Computed values

[r2SCAN+rVV10] L12 Fe3Pt [Pm-3m]: D(E) averaged from about 0.4 eV below to about 0.4 eV above EF = 0.843 states/eV per atom, electron spin polarization in an energy window around EF = -75.08 %, largest atomic spin magnetic moment = 3.080 μ_B; vs expt.: ordered moment 2.7 μB (Cu3Au type, for Fe, 4.2 K, atomically ordered)
[BEEF-vdW] Sc4NiCu2Ga [R-3m], neutral Ga vacancy, 32-atom cell: D(E) averaged from about 0.4 eV below to about 0.4 eV above EF = 0.801 states/eV per atom
[HISS] trigonal CaY2Te3 [No. 164]: D(E) averaged from about 0.4 eV below to about 0.4 eV above EF = 0.330 states/eV per atom
[HSE03] cubic Mn4C [No. 221]: D(E) averaged from about 0.4 eV below to about 0.4 eV above EF = 0.605 states/eV per atom, electron spin polarization in an energy window around EF = -59.36 %, largest atomic spin magnetic moment = 4.242 μ_B
[GGA-PBEsol] tetragonal Ba3VO5 [No. 140]: D(E) averaged from about 0.4 eV below to about 0.4 eV above EF = 0.345 states/eV per atom, electron spin polarization in an energy window around EF = 82.13 %, largest atomic spin magnetic moment = 0.655 μ_B
[HSE] monoclinic Ba2Pt8As [No. 8], neutral Ba vacancy, supercell of 33 atoms: D(E) averaged from about 0.4 eV below to about 0.4 eV above EF = 0.399 states/eV per atom
[DFT-LDA] hexagonal LaRh6Sn4 [No. 187], In replacing Sn (6-fold site), doped with 25% indium: D(E) averaged from about 0.4 eV below to about 0.4 eV above EF = 0.574 states/eV per atom
[r2SCAN+D3(BJ)-ATM] orthorhombic Y2PtZn3 [No. 25], neutral Zn vacancy (next to 1 Pt and 2 Zn), supercell of 24 atoms: D(E) averaged from about 0.4 eV below to about 0.4 eV above EF = 0.616 states/eV per atom
[GGA-PBEsol] Pt4Zn2CdAl [Amm2] (remark: doubtful): D(E) averaged from about 0.4 eV below to about 0.4 eV above EF = 0.236 states/eV per atom
[DFT-LDA] ε-titanium monoxide, Sr replacing Ti (6-fold site), site fraction 1/18: D(E) averaged from about 0.4 eV below to about 0.4 eV above EF = 0.210 states/eV per atom
[PBEsol+SOC] tetragonal UCo5Si3 [No. 123], Ru replacing Co (14-fold site), doped with 5% ruthenium: D(E) averaged from about 0.4 eV below to about 0.4 eV above EF = 1.444 states/eV per atom, total spin magnetic moment of the cell = 11.79 μ_B, largest atomic spin magnetic moment = 1.086 μ_B, maximum absolute local orbital moment = 1.694 μ_B
[r2SCAN+rVV10] Zr4Co7Ge6 [Im-3m], Mn substituting for Zr, 12.5% Mn (remark: doubtful: the cells may be in different spin or electronic states, so their differences needn't come from the stated change): D(E) averaged from about 0.4 eV below to about 0.4 eV above EF = 0.453 states/eV per atom, total spin magnetic moment of the cell = 16.96 μ_B
[HSE] SnGeSi4 [P3m1], Ga substituting for Ge (next to 1 Ge and 3 Si), 1 in 6: D(E) averaged from about 0.4 eV below to about 0.4 eV above EF = 0.066 states/eV per atom
[HSE] tetragonal V4CrMn3 [No. 123], Mo replacing Cr, site fraction 1/4 (remark: doubtful: the average over energy may be far from the value at the Fermi level itself, and can even change the other way): D(E) averaged from about 0.4 eV below to about 0.4 eV above EF = 0.371 states/eV per atom
[GGA-PBEsol] Ba2CaMnO6 [Fm-3m], Fe substituting for Mn, 1 in 4: D(E) averaged from about 0.4 eV below to about 0.4 eV above EF = 0.651 states/eV per atom, electron spin polarization in an energy window around EF = 37.12 %, total spin magnetic moment of the cell = 5.663 μ_B, largest atomic spin magnetic moment = 2.243 μ_B
[r2SCAN+D3(BJ)-ATM] tetragonal Ca2In8Ga [No. 123]: D(E) averaged from about 0.4 eV below to about 0.4 eV above EF = 0.432 states/eV per atom
[HSE] tetragonal TiTaCu2Ge4 [No. 99], neutral Ge vacancy (next to 4 Ge, 2 Ta and 2 Ti), supercell of 32 atoms: D(E) averaged from about 0.4 eV below to about 0.4 eV above EF = 0.256 states/eV per atom
[HSE] Ta2CoAl3 [R-3m], Hf substituting for Ta, 1 in 8: D(E) averaged from about 0.4 eV below to about 0.4 eV above EF = 0.496 states/eV per atom
[r²SCAN] tetragonal La2Ru3CoGa4 [No. 115], neutral interstitial La, supercell of 30 atoms (remark: doubtful): D(E) averaged from about 0.4 eV below to about 0.4 eV above EF = 0.558 states/eV per atom, electron spin polarization in an energy window around EF = -0.23 %, total spin magnetic moment of the cell = 2.467 μ_B
[optB86b-vdW] cubic Zr4O [No. 221]: D(E) averaged from about 0.4 eV below to about 0.4 eV above EF = 0.861 states/eV per atom
[GGA-PBEsol] gamma-Nb4N3, Co replacing Nb (4-fold site), doped with 12.5% cobalt: D(E) averaged from about 0.4 eV below to about 0.4 eV above EF = 0.487 states/eV per atom, electron spin polarization in an energy window around EF = -7.16 %, total spin magnetic moment of the cell = 1.519 μ_B, largest atomic spin magnetic moment = 1.270 μ_B
[LDA+U] orthorhombic Ti2TaVO8 [No. 44]: D(E) averaged from about 0.4 eV below to about 0.4 eV above EF = 0.236 states/eV per atom, electron spin polarization in an energy window around EF = 86.14 %, largest atomic spin magnetic moment = 1.711 μ_B
[r2SCAN+D3(BJ)-ATM] D022 NbPd3 [I4/mmm], Ag substituting for Pd (site 1 of 2), 1 in 27: D(E) averaged from about 0.4 eV below to about 0.4 eV above EF = 0.479 states/eV per atom
[HSEsol] Sc2InAlC [P4/mmm]: D(E) averaged from about 0.4 eV below to about 0.4 eV above EF = 0.154 states/eV per atom, G_Hill = 92.89 GPa, VRH Young's modulus = 220.4 GPa, C11 = 247.9 GPa, C12 = 22.26 GPa, C13 = 76.54 GPa